DFT results

crystal; symmetry; case; theory; remark; surface energy [J/m²]
samarium bismuth oxide (Sm2BiO2); No. 139; (101) face, thickness t = 3.8 Å; SevenNet-0 (machine-learned potential); -; 0.7
(001) intermetallic ScPdGa surface; No. 62; thickness t = 3.7 Å; MACE-MPA-0 (machine-learned potential); -; 1.5
titanium tin nitride (Ti3Sn2N5); No. 12; (100) face, thickness t = 20.0 Å; PET-OMat-S (machine-learned potential); -; -1.3
(100) intermetallic Sc2Zn2Al surface; No. 127; thickness t = 10.1 Å; PET-OMAD-S (machine-learned potential); -; 1.5
(110) intermetallic WCo2Al surface; No. 123; thickness t = 5.7 Å; WC; doubtful: it includes the strain energy of another functional's geometry; 3.0
(100) intermetallic Ca3Cu2Al7 surface; No. 12; thickness t = 4.5 Å; DFT (PBEsol); -; 1.1
cobalt ruthenium phosphide (CoRuP2); No. 11; (001) face, thickness t = 5.8 Å; optPBE-vdW; doubtful: it includes the strain energy of another functional's geometry; 1.7
(100) Tl2MgSiSe4 surface; No. 121; thickness t = 4.0 Å; HSE06 hybrid DFT; -; 0.2
(10-10) intermetallic TiNbFe4 surface; No. 164; thickness t = 8.1 Å; SevenNet-0 (machine-learned potential); -; 2.0
(010) Zn2Pb3S2Te3 surface; No. 8; thickness t = 6.1 Å; PET-OMat-S (machine-learned potential); -; 0.3
AgAs2; P21/c; (001) surface, 11.6 Å film; PET-OMat-S (machine-learned potential); -; 0.6
Li4SrAs2; R-3m; (11-20) surface, 4.4 Å film; PET-OMAD-S+D3(BJ) (machine-learned potential); -; 1.1
(001) MgK2H3F surface; No. 71; thickness t = 13.3 Å; HISS; doubtful: it includes the strain energy of another functional's geometry; 0.1
(010) ordered Hf0.5Zr1.5S3 surface; No. 12; thickness t = 16.0 Å; r2SCAN meta-GGA; -; 0.7
(11-20) silver monochloride surface; No. 160; thickness t = 8.4 Å; HSE12; doubtful: it includes the strain energy of another functional's geometry; 0.2
Pu; Fddd; (010) surface, 12.4 Å film; HSE06 hybrid DFT; doubtful: it includes the strain energy of another functional's geometry; 1.9